YHfTiIr2 [I-4m2] / r²SCAN / permittivity at 633 nm (ε1) 0.22 / permittivity at 633 nm (ε2) 18
monoclinic Co(OH)$_{2}$ [C2/m] / r²SCAN+U+rVV10 / hole mass (along b) 0.80 m_e / hole mass (along a) 3.8 m_e
monoclinic RbPbCuS$_{2}$ [P2/c] / r²SCAN+rVV10 / electron mass (along b) 0.29 m_e / electron mass (along c) 0.30 m_e / electron mass (normal to the bc plane) 2.1 m_e
Ca2ZnSi2O7 [P-421m] / r²SCAN / mean Bader charge (Ca) 1.66 e / mean Bader charge (Zn) 1.35 e / mean Bader charge (Si) 3.30 e / mean Bader charge (O) -1.61 e
rhombohedral Rb₃Sc₃Se₈U [R3̄m] / r²SCAN+rVV10 / site moments (U) 1.95 μB
monoclinic CsRbSiTe$_{2}$Se [C2/m] / r²SCAN+rVV10 / energy above hull 6 meV/atom / cohesive energy 3.29 eV/atom / density 4.05 g/cm³ / formation energy with spin-orbit coupling -0.930 eV/atom
tetragonal Pd$_{6}$AgSb [P4/mmm] / r²SCAN / mean Bader charge (Pd) -0.14 e / mean Bader charge (Ag) 0.15 e / mean Bader charge (Sb) 0.72 e
orthorhombic NbV$_{5}$Fe$_{6}$ [Cmmm] / r²SCAN / volume 13.1 Å³/atom
orthorhombic Sr$_{3}$LaNi$_{2}$O$_{8}$ [Amm2] / r²SCAN+U / mean Bader basin volume (Sr) 15.7 Å³ / mean Bader basin volume (La) 18.1 Å³ / mean Bader basin volume (Ni) 7.0 Å³ / mean Bader basin volume (O) 12.6 Å³
monoclinic NaH$_{3}$Se$_{2}$O$_{6}$ [P2$_{1}$/c] / r²SCAN / distance to the next valence band 0.00 eV
hexagonal Ba$_{3}$Sr$_{4}$(BO$_{3}$)$_{3}$F$_{5}$ [P6$_{3}$mc] / r²SCAN / gap slope with pressure 24.8 meV/GPa / theoretical gap slope with log volume -1.87 eV / theoretical least direct gap slope with log volume -1.97 eV / hydrostatic bulk modulus 75.4 GPa
tetragonal Sr$_{2}$LaAg$_{2}$ [P4/mbm] / r²SCAN / absorption of a small sphere in water (400 to 700 nm) 33 μm²/μm³ / absorption of a small sphere in water (700 to 1350 nm) 7.2 μm²/μm³
IrAg2Sn8 [P-1] / r²SCAN / nearest neighbours (Ir–Sn) 2.71 Å / nearest neighbours (Ag–Sn) 2.79 Å
tetragonal Pd$_{4}$Pt$_{5}$Zn$_{4}$ [I4/m] / r²SCAN / nearest neighbours (Pt–Zn) 2.61 Å / nearest neighbours (Pd–Zn) 2.67 Å
tetragonal CaTeO$_{4}$ [I4$_{1}$/a] / r²SCAN / formation energy -1.91 eV/atom
tetragonal EuYPb$_{6}$ [P4/mmm] / r²SCAN / sizes of spin moments (with spin-orbit coupling, Eu) 6.86 μB
tetragonal Zr$_{2}$Cu$_{2}$Si$_{2}$AsP [P4mm] / r²SCAN / interband ε2 (0.5 eV) 31 / interband ε2 (0.75 eV) 31 / interband ε2 (1 eV) 24 / interband ε2 (1.25 eV) 20 / interband ε2 (1.5 eV) 20 / interband ε2 (2 eV) 19
monoclinic Sc$_{8}$Ag$_{2}$Al [C2/m] / r²SCAN / mean Bader basin volume (Sc) 17.3 Å³ / mean Bader basin volume (Ag) 33.0 Å³ / mean Bader basin volume (Al) 37.8 Å³
monoclinic KSnVO$_{5}$ [C2/c] / r²SCAN / electron effective mass 1.10 m_e
Pu3O8 [Cmcm] / HSE / theoretical band gap 1.41 eV
cubic CeCs₂I₆ [Fm3̄m] / r²SCAN with spin–orbit coupling / valence spin splitting 0.00 meV / valence spin splitting coefficient α 0.00 eV Å / conduction spin splitting 0.00 meV / conduction spin splitting coefficient α 0.00 eV Å
triclinic C$_{10}$H$_{16}$Ag$_{2}$I$_{4}$N$_{4}$ [P$\bar{1}$] / r²SCAN+rVV10 / elastic constant (C24) 1.4 GPa / elastic constant (C25) -0.3 GPa / elastic constant (C26) -1.9 GPa / elastic constant (C34) 0.3 GPa / elastic constant (C35) 0.2 GPa / elastic constant (C36) -2.5 GPa
tetragonal CuMgIn$_{2}$Te$_{4}$ [I$\bar{4}$2m] / r²SCAN+rVV10 / width of hyperbolic range 0.00 eV / mean interband ε2 from 800 to 2500 nm 0.91
Ce2NpZrN4 [P2/m] / r²SCAN / formation energy -1.75 eV/atom